Calculated properties

[LAK on r2SCAN geometries] amorphous InGaZnO4 of low density (4.75 g/cm³), Ga atom (neighbours O at 1.79, 1.82, 1.83 and 1.96 Å; nearest metal Zn at 3.17 Å; 2.59 Å from the defect) at interstitial H (charge +1; as a hydroxyl; nearest metals Zn at 2.5 Å, In at 2.6 Å, Ga at 2.6 Å, Zn at 2.6 Å and Zn at 2.8 Å) (remark: such values missed their lab check; a learned potential made the glass; includes a lasting rearrangement of the glass): ⁷¹Ga NMR quadrupolar coupling parameter C_Q = 23.1 MHz, electric field gradient asymmetry parameter = 0.76
[LAK on r2SCAN geometries] amorphous phase of In-Ga-Zn-O with 3:2:1 cation stoichiometry, Ga atom (bonded to 5 O; 3.98 Å from the defect) at interstitial H (charge +1; as a hydroxyl; nearest metals In at 2.4 Å, In at 2.6 Å, Ga at 2.6 Å, Ga at 2.6 Å and Zn at 2.7 Å) (remark: such values missed their lab check; a learned potential made the glass): ⁷¹Ga NMR quadrupolar coupling parameter C_Q = 21.1 MHz
[LAK on r2SCAN geometries] amorphous phase of In-Ga-Zn-O with 4:2:3 cation stoichiometry, Ga atom (bonded to 4 O; 3.28 Å from the defect) at an O vacancy holding two H (charge 0; as two H on metals; the missing O was bonded to 3 In; nearest metals In at 1.9 Å, In at 2.2 Å, In at 2.3 Å, Zn at 2.9 Å and Zn at 3.2 Å) (remark: such values missed their lab check; a learned potential made the glass; the sign means little, as η is near 1): ⁷¹Ga NMR quadrupolar coupling parameter C_Q = -17.1 MHz
[LAK on r2SCAN geometries] amorphous phase of In-Ga-Zn-O with 1:1:2 cation stoichiometry, Ga atom (bonded to 4 O; 3.07 Å from the defect) at interstitial H (charge -1; as a hydroxyl; nearest metals Zn at 2.3 Å, In at 2.5 Å, In at 2.8 Å, Zn at 2.8 Å and Ga at 3.1 Å) (remark: such values missed their lab check; a learned potential made the glass; it may ionize in a larger cell; metals trap two of the electrons, and in HSE06 such forms are almost never as stable as charge +1; includes a lasting rearrangement of the glass; the sign means little, as η is near 1): ⁷¹Ga NMR quadrupolar coupling parameter C_Q = 9.4 MHz
[HSE06 on r2SCAN geometries] glassy Ga2O3, Ga atom (bonded to 4 O; 3.28 Å from the defect) at an O vacancy holding one H (charge -1; as H on metal; the missing O was bonded to 3 Ga; nearest metals Ga at 1.1 Å, Ga at 1.6 Å, Ga at 2.5 Å, Ga at 3.1 Å and Ga at 3.4 Å) (remark: such values missed their lab check; a learned potential made the glass; metals trap two of the electrons, and in HSE06 such forms are almost never as stable as charge +1): ⁷¹Ga NMR quadrupolar coupling parameter C_Q = 23.8 MHz
[r2SCAN] a-GaZnO (Ga:Zn = 5:1), Ga atom (bonded to 4 O; to 5 O without the defect; 3.94 Å from the defect) at an O vacancy (charge 0; the missing O was bonded to 2 Ga and 2 Zn; nearest metals Zn at 1.6 Å, Ga at 1.6 Å, Zn at 2.2 Å, Ga at 2.3 Å and Ga at 3.2 Å) (remark: such values missed their lab check; a learned potential made the glass): ⁷¹Ga NMR quadrupolar coupling parameter C_Q = 19.9 MHz, electric field gradient asymmetry parameter = 0.51
[LAK on r2SCAN geometries] amorphous phase of In-Ga-Zn-O with 1:3:2 cation stoichiometry, Ga atom (bonded to 4 O; 3.69 Å from the defect) at interstitial H (charge -1; as H on metal; nearest metals Zn at 1.6 Å, In at 2.1 Å, Ga at 2.4 Å, Ga at 3.1 Å and Ga at 3.2 Å) (remark: such values missed their lab check; a learned potential made the glass; usually not the lowest form at this charge; includes a lasting rearrangement of the glass): ⁷¹Ga NMR quadrupolar coupling parameter C_Q = -15.5 MHz
[HSE06 on r2SCAN geometries] amorphous In-Ga oxide (In:Ga = 1:1), Ga atom (bonded to 4 O at 1.82 to 1.92 Å), defect-free, quenched sample 4 (remark: such values missed their lab check; a learned potential made the glass): ⁷¹Ga NMR quadrupolar coupling parameter C_Q = -11.5 MHz
[r2SCAN] a-InGaO (In:Ga = 1:2), Ga atom (bonded to 5 O; 3.72 Å from the defect) at an O vacancy holding one H (charge -1; as H on metal; the missing O was bonded to 2 In and 1 Ga; nearest metals Ga at 1.5 Å, In at 2.0 Å, In at 2.4 Å, Ga at 3.0 Å and Ga at 3.4 Å) (remark: such values missed their lab check; a learned potential made the glass; metals trap two of the electrons, and in HSE06 such forms are almost never as stable as charge +1): ⁷¹Ga NMR quadrupolar coupling parameter C_Q = 21.3 MHz, electric field gradient asymmetry parameter = 0.25
[r2SCAN] a-InGaO (In:Ga = 3:1), Ga atom (bonded to 5 O at 1.84 to 2.16 Å), defect-free, quenched sample 4 (remark: such values missed their lab check; a learned potential made the glass): ⁷¹Ga NMR quadrupolar coupling parameter C_Q = -21.5 MHz, electric field gradient asymmetry parameter = 0.73
[LAK on r2SCAN geometries] amorphous phase of In-Ga-Zn-O with 2:2:1 cation stoichiometry, Ga atom (bonded to 5 O at 1.86 to 2.13 Å) (the higher in coupling of 2 such), defect-free, quenched sample 5 (remark: such values missed their lab check; a learned potential made the glass): ⁷¹Ga NMR quadrupolar coupling parameter C_Q = 12.3 MHz
[HSE06 on r2SCAN geometries] amorphous phase of In-Ga-Zn-O with 1:2:1 cation stoichiometry, Ga atom (bonded to 4 O; 3.49 Å from the defect) at an O vacancy (charge +2; the missing O was bonded to 1 In and 2 Ga; nearest metals In at 1.8 Å, Ga at 1.9 Å, Ga at 2.2 Å, Ga at 3.5 Å and Zn at 3.7 Å) (remark: such values missed their lab check; a learned potential made the glass; includes a lasting rearrangement of the glass): ⁷¹Ga NMR quadrupolar coupling parameter C_Q = -22.1 MHz
[HSE06 on r2SCAN geometries] amorphous In-Ga-Zn oxide (In:Ga:Zn = 1:3:6), Ga atom (bonded to 4 O; 3.66 Å from the defect) at an O vacancy holding one H (charge -1; as H on metal; the missing O was bonded to 2 Ga and 2 Zn; nearest metals Ga at 1.8 Å, Ga at 2.2 Å, Zn at 2.4 Å, Zn at 2.6 Å and Zn at 2.9 Å) (remark: such values missed their lab check; a learned potential made the glass; metals trap two of the electrons, and in HSE06 such forms are almost never as stable as charge +1): ⁷¹Ga NMR quadrupolar coupling parameter C_Q = 13.9 MHz
[HSE06 on r2SCAN geometries] amorphous phase of In-Ga-Zn-O with 2:1:1 cation stoichiometry, Ga atom (bonded to 4 O; 3.97 Å from the defect) at an O vacancy holding two H (charge +2; as one H on metal and a hydroxyl; the missing O was bonded to 1 In, 1 Ga and 1 Zn; nearest metals Ga at 1.8 Å, Zn at 2.1 Å, In at 2.1 Å, Ga at 3.0 Å and Zn at 3.6 Å) (remark: such values missed their lab check; a learned potential made the glass; includes a lasting rearrangement of the glass; the sign means little, as η is near 1): ⁷¹Ga NMR quadrupolar coupling parameter C_Q = 19.4 MHz
[HSE06 on r2SCAN geometries] amorphous phase of In-Ga-Zn-O with 1:4:1 cation stoichiometry, Ga atom (bonded to 4 O at 1.82 to 1.93 Å), defect-free, quenched sample 2 (remark: such values missed their lab check; a learned potential made the glass; the sign means little, as η is near 1): ⁷¹Ga NMR quadrupolar coupling parameter C_Q = -23.4 MHz
[HSE06 on r2SCAN geometries] a-InGaO (In:Ga = 1:5), Ga atom (bonded to 5 O at 1.82 to 2.18 Å), defect-free, quenched sample 2 (remark: such values missed their lab check; a learned potential made the glass; the sign means little, as η is near 1): ⁷¹Ga NMR quadrupolar coupling parameter C_Q = 21.7 MHz
[r2SCAN] amorphous phase of In-Ga-Zn-O with 4:1:1 cation stoichiometry, Ga atom (bonded to 4 O; 2.99 Å from the defect) at an O vacancy holding two H (charge 0; as two H on metals; the missing O was bonded to 2 In, 1 Ga and 1 Zn; nearest metals Ga at 2.0 Å, In at 2.4 Å, Zn at 2.4 Å, In at 2.5 Å and In at 3.2 Å) (remark: such values missed their lab check; a learned potential made the glass): ⁷¹Ga NMR quadrupolar coupling parameter C_Q = 14.4 MHz, electric field gradient asymmetry parameter = 0.71
[LAK on r2SCAN geometries] amorphous phase of In-Ga-Zn-O with 3:1:1 cation stoichiometry, Ga atom (bonded to 4 O; 3.49 Å from the defect) at interstitial H (charge -1; as a hydroxyl; nearest metals Ga at 2.5 Å, In at 2.7 Å, In at 3.0 Å, In at 3.0 Å and In at 3.3 Å) (remark: such values missed their lab check; a learned potential made the glass; it may ionize in a larger cell; metals trap two of the electrons, and in HSE06 such forms are almost never as stable as charge +1; includes a lasting rearrangement of the glass): ⁷¹Ga NMR quadrupolar coupling parameter C_Q = 12.5 MHz
[LAK on r2SCAN geometries] amorphous In-Ga-Zn oxide (In:Ga:Zn = 1:1:4), Ga atom (bonded to 4 O; 3.88 Å from the defect) at interstitial H (charge -1; as H on metal; nearest metals Zn at 1.6 Å, Zn at 1.7 Å, Zn at 2.9 Å, Ga at 3.2 Å and In at 3.5 Å) (remark: such values missed their lab check; a learned potential made the glass; usually not the lowest form at this charge; includes a lasting rearrangement of the glass): ⁷¹Ga NMR quadrupolar coupling parameter C_Q = -14.8 MHz